First-principles data

formula & space group & case & theory & remark & valence band maximum below the vacuum level [eV] \\
\hline
(001) monoclinic GaLa2N3 surface & C2/c, no. 15 & slab thickness = 17.8 Å & GGA-PBEsol & - & 4.0 \\
(010) orthorhombic CdHg2STe2 surface & Cmc21, no. 36 & slab thickness = 7.7 Å & GGA-PBEsol & - & 5.2 \\
TlCO2H & - & thin film exposing the (001) face, about 9 Å thick, with selenium in place of the outermost oxygen & r²SCAN & - & 5.8 \\
(100) tetragonal Cl5Cs2FIr surface & I4mm, no. 107 & slab thickness = 14.2 Å & HSE03 & doubtful: this k-mesh is coarse for a metal & 6.8 \\
Cd3Hg2S5 & Imm2 & (010) surface, 10.3 Å film & GGA-PBEsol & - & 5.9 \\
KBiTe2 & R-3m & (11-20) surface, 9.0 Å film & HSE12 & - & 5.1 \\
YScCS & P63mc & (11-20) surface, 8.9 Å film & HSE & - & 4.1 \\
(010) monoclinic PbSSeSn surface & Cm, no. 8 & slab thickness = 10.6 Å & LDA & - & 5.0 \\
(100) tetragonal AsIn5Sb4 surface & I-4, no. 82 & slab thickness = 10.2 Å & r²SCAN & doubtful: the cells may differ in a second way, such as a distortion that only some of them made, so their differences needn't come from the stated change & 4.9 \\
(010) monoclinic F4LiMn surface & P21/c, no. 14 & slab thickness = 4.6 Å & HSE & - & 9.5 \\
(010) alpha-LiN3 surface & - & slab thickness = 9.9 Å & optB86b-vdW & - & 6.1 \\
Ca2CoTeO6 & P21/c & (010) surface, 11.2 Å film & GGA-PBEsol & - & 5.1 \\
(100) monoclinic AgF6GaRb surface & C2, no. 5 & slab thickness = 11.5 Å & LDA & - & 7.6 \\
S6TiZr2 & - & neutral S-site vacancy (next to 1 Ti and 2 Zr) in a sheet, 27-atom host supercell & HSE & - & 5.5 \\
Pb4SnSSe4 & I4/m & (100) surface, 4.8 Å film & EV93 & - & 3.9 \\
Mg5S4Se & I4/mmm & (100) surface, 3.7 Å film & HSE & - & 5.7 \\
(001) monoclinic BiCuO3 surface & P21/c, no. 14 & slab thickness = 8.4 Å & GGA-PBEsol & - & 5.4 \\
(11-20) rhombohedral AlAs4BGa2 surface & R3m, no. 160 & slab thickness = 7.7 Å & BEEF-vdW & - & 5.3 \\
(001) monoclinic GeSe3Sr surface & C2/m, no. 12 & slab thickness = 18.8 Å & GGA-PBEsol & - & 5.0 \\
(0001) trigonal Cs2I6Th surface & P-3m1, no. 164 & slab thickness = 20.5 Å & r2SCAN+D4 & - & 6.1 \\
(11-20) trigonal C2ScSe2Y3 surface & P3m1, no. 156 & slab thickness = 7.3 Å & HSE & - & 4.1 \\
ThNI & - & sheet & r²SCAN & - & 6.2 \\
monoclinic Hf2S4Se2Zr & C2, no. 5 & isolated sheet, 2-layer slab & MGGAC & - & 6.8 \\
(010) monoclinic CdMg2O4Zn surface & Cm, no. 8 & slab thickness = 5.0 Å & r²SCAN & - & 5.7 \\